According to HLE16, Cd3Mg3S2Te4 (Cm, No. 8) has an electron effective mass m* of 0.23 m_e. At the BEEF-vdW level, ordered NbCoSi0.5Ge0.5 (Pmc2_1, No. 26) (periodic 4/4 multilayer) shows an electronic DOS in a window of about ±0.4 eV centered on the Fermi energy of 0.588 states/eV per atom. At the revTPSS level, Ta2Nb5V5 (P2/m) (1 + 1 superlattice) shows a calculated energy band gap of 0.00 eV. At the DFT-r2SCAN level, C2MoTa (P-6m2, No. 187) (periodic 2/2 multilayer) shows an E_f of -0.25 eV/atom. According to DFT-r2SCAN, ordered TiCoSi0.5Ge0.5 (P2_1/m, No. 11) (periodic 2/2 multilayer) has an atomic volume of 13.2 Å^3/atom. According to DFT-PBEsol, AgCs2CuTe2 (P-6m2, No. 187) has an atomic volume of 34.6 Å^3/atom. At the PET-OMat-S (machine-learned potential) level, AuIn2SbSn2 (P2/m, No. 10) (periodic 1/1 multilayer) shows an incompressibility of 42 GPa. According to DFT-r2SCAN, an isolated sheet of Mn2SSe2 (bilayer, 180° twist, Se on top of S) has an electronic DOS in a window of about ±0.2 eV centered on the Fermi energy of 0.251 states/eV per atom, a spin polarisation in the vicinity of the Fermi level of 99.99 % and a largest single-site spin moment (m_max) of 4.024 μ_B.